{"formula": "Bi2O2(SeO4)", "sg": "Ccce", "xc": "r²SCAN shifted to the HSE06 gap+SOC", "refractive index n along [100] at λ = 589 nm": 2.38, "index of refraction along b at a wavelength of 589 nm": 2.32, "nc(589 nm)": 2.38}